Calculated properties

tetragonal Heusler Rh2FeSb by r²SCAN => Rh 4d projected DOS at the Fermi level (states/eV per Rh atom) 0.38, Fe 3d projected DOS at the Fermi level (states/eV per Fe atom) 0.87, Sb 5s projected DOS at the Fermi level (states/eV per Sb atom) 0.028, Sb 5p projected DOS at the Fermi level (states/eV per Sb atom) 0.18